Computed values

1. a-Sb<sub>17</sub>Te<sub>51</sub>Se<sub>32</sub> (at.%): r2SCAN+rVV10 (remark: a learned potential made the glass; this method failed its lab check; its conductivities tend to be low) κ<sub>AF</sub>(300 K) 0.156 W m⁻¹ K⁻¹, thermal diffusivity D at room temperature 0.130 mm²/s
2. a-In<sub>20</sub>As<sub>8</sub>Te<sub>72</sub> (at.%): r2SCAN+rVV10 (remark: a learned potential made the glass; this method failed its lab check; its conductivities tend to be low) κ<sub>AF</sub>(300 K) 0.135 W m⁻¹ K⁻¹, thermal diffusivity D at room temperature 0.117 mm²/s
3. a-(Ga<sub>2</sub>O<sub>3</sub>)<sub>0.613</sub>(Al<sub>2</sub>O<sub>3</sub>)<sub>0.274</sub>(SnO<sub>2</sub>)<sub>0.113</sub>: r2SCAN+rVV10 (remark: a learned potential made the glass; this method failed its lab check; its conductivities tend to be low) κ<sub>AF</sub>(300 K) 0.971 W m⁻¹ K⁻¹, thermal diffusivity D at room temperature 0.375 mm²/s
4. a-HfO<sub>2</sub>–ZrO<sub>2</sub> (83 mol% HfO<sub>2</sub>, 17 mol% ZrO<sub>2</sub>): r2SCAN+rVV10 (remark: a learned potential made the glass; this method failed its lab check; its conductivities tend to be low) κ<sub>AF</sub>(300 K) 0.867 W m⁻¹ K⁻¹, thermal diffusivity D at room temperature 0.341 mm²/s
5. a-Ge<sub>36</sub>Se<sub>64</sub> (at.%): r2SCAN+rVV10 (remark: a learned potential made the glass; this method failed its lab check; its conductivities tend to be low) κ<sub>AF</sub>(300 K) 0.164 W m⁻¹ K⁻¹, thermal diffusivity D at room temperature 0.127 mm²/s
6. amorphous Sc2O3: r2SCAN+rVV10 (remark: a learned potential made the glass; this method failed its lab check; its conductivities tend to be low) κ<sub>AF</sub>(300 K) 1.32 W m⁻¹ K⁻¹, thermal diffusivity D at room temperature 0.507 mm²/s
7. a-Si<sub>0.74</sub>Al<sub>0.26</sub>O<sub>0.994</sub>N<sub>0.584</sub>: r2SCAN+rVV10 (remark: a learned potential made the glass; this method failed its lab check; its conductivities tend to be low) κ<sub>AF</sub>(300 K) 1.17 W m⁻¹ K⁻¹, thermal diffusivity D at room temperature 0.564 mm²/s
8. amorphous Sn13Sb8Te79: r2SCAN+rVV10 (remark: a learned potential made the glass; this method failed its lab check; its conductivities tend to be low) κ<sub>AF</sub>(300 K) 0.163 W m⁻¹ K⁻¹, thermal diffusivity D at room temperature 0.141 mm²/s